rhombohedral C7 Nb1 Sc12 [R-3] was studied in DFT (r2SCAN) (remark: metallic, and in good metals electrons carry most of the heat), where its B/G ratio equals 1.34, its longitudinal elastic wave velocity (v_l) equals 7.66 km/s, its transverse sound velocity equals 4.68 km/s, its Debye-averaged speed of sound equals 5.17 km/s, its T_Debye equals 604 K and its minimal lattice thermal conductivity (k_min) equals 1.5 W m-1 K-1. tetragonal B1 Ca1 Co2 Ga2 [P4/mmm] was studied in DFT (r2SCAN) (remark: metallic, and in good metals electrons carry most of the heat), where its B/G ratio equals 1.49, its longitudinal elastic wave velocity (v_l) equals 6.03 km/s, its transverse sound velocity equals 3.59 km/s, its Debye-averaged speed of sound equals 3.97 km/s, its T_Debye equals 489 K and its minimal lattice thermal conductivity (k_min) equals 1.3 W m-1 K-1. Within DFT (r2SCAN), rhombohedral ordered LaMg1.5Zn0.5 [R-3m] (remark: metallic, and in good metals electrons carry most of the heat) is found to have a B/G ratio of 1.73, a longitudinal elastic wave velocity (v_l) of 4.05 km/s, a transverse sound velocity of 2.32 km/s, a Debye-averaged speed of sound of 2.57 km/s, a T_Debye of 258 K and a minimal lattice thermal conductivity (k_min) of 0.55 W m-1 K-1. Within DFT (r2SCAN), trigonal ordered Sr0.5Ca0.5AgAs [P-3m1] is found to have a B/G ratio of 1.71, a longitudinal elastic wave velocity (v_l) of 4.23 km/s, a transverse sound velocity of 2.42 km/s, a Debye-averaged speed of sound of 2.69 km/s, a T_Debye of 279 K and a minimal lattice thermal conductivity (k_min) of 0.61 W m-1 K-1. Within DFT (r2SCAN), orthorhombic As1 Nb1 O4 [Pna2_1] is found to have a B/G ratio of 1.55, a longitudinal elastic wave velocity (v_l) of 5.06 km/s, a transverse sound velocity of 2.98 km/s, a Debye-averaged speed of sound of 3.30 km/s, a T_Debye of 414 K and a minimal lattice thermal conductivity (k_min) of 1.1 W m-1 K-1. Within r²SCAN+rVV10, tetragonal La9 O5 Sb5 [P4/n] (remark: metallic, and in good metals electrons carry most of the heat) is found to have a B/G ratio of 2.16, a longitudinal elastic wave velocity (v_l) of 4.33 km/s, a transverse sound velocity of 2.32 km/s, a Debye-averaged speed of sound of 2.59 km/s, a T_Debye of 258 K and a minimal lattice thermal conductivity (k_min) of 0.56 W m-1 K-1. monoclinic Cd1 Mg2 O3 [Cc] was studied in DFT (r2SCAN), where its B/G ratio equals 3.11, its longitudinal elastic wave velocity (v_l) equals 6.18 km/s, its transverse sound velocity equals 2.93 km/s, its Debye-averaged speed of sound equals 3.30 km/s, its T_Debye equals 416 K and its minimal lattice thermal conductivity (k_min) equals 1.2 W m-1 K-1. Within r²SCAN+U+rVV10, monoclinic Cl6 Cr1 In1 [C2] is found to have a B/G ratio of 1.79, a longitudinal elastic wave velocity (v_l) of 3.28 km/s, a transverse sound velocity of 1.86 km/s, a Debye-averaged speed of sound of 2.06 km/s, a T_Debye of 212 K and a minimal lattice thermal conductivity (k_min) of 0.46 W m-1 K-1. tetragonal Au2 Bi1 Sc2 [P4/mbm] was studied in DFT (r2SCAN) (remark: metallic, and in good metals electrons carry most of the heat), where its B/G ratio equals 4.68, its longitudinal elastic wave velocity (v_l) equals 3.36 km/s, its transverse sound velocity equals 1.37 km/s, its Debye-averaged speed of sound equals 1.55 km/s, its T_Debye equals 166 K and its minimal lattice thermal conductivity (k_min) equals 0.44 W m-1 K-1. monoclinic barium tellurite [P2_1/m] was studied in DFT (r2SCAN), where its B/G ratio equals 2.07, its longitudinal elastic wave velocity (v_l) equals 3.78 km/s, its transverse sound velocity equals 2.05 km/s, its Debye-averaged speed of sound equals 2.28 km/s, its T_Debye equals 256 K and its minimal lattice thermal conductivity (k_min) equals 0.62 W m-1 K-1. Within r²SCAN+rVV10, PtTeSe4 [C2/m] is found to have a B/G ratio of 2.17, a longitudinal elastic wave velocity (v_l) of 2.83 km/s, a transverse sound velocity of 1.51 km/s, a Debye-averaged speed of sound of 1.69 km/s, a T_Debye of 172 K and a minimal lattice thermal conductivity (k_min) of 0.38 W m-1 K-1. hexagonal dilithium peroxide [P-6m2] was studied in DFT (r2SCAN), where its B/G ratio equals 2.07, its longitudinal elastic wave velocity (v_l) equals 7.53 km/s, its transverse sound velocity equals 4.08 km/s, its Debye-averaged speed of sound equals 4.56 km/s, its T_Debye equals 674 K and its minimal lattice thermal conductivity (k_min) equals 2.2 W m-1 K-1.